CuBS2 (Pmc21) / r²SCAN / formation energy per atom -0.40 eV/atom
Sc3GaN4 (R-3m) / r²SCAN / formation energy per atom -1.66 eV/atom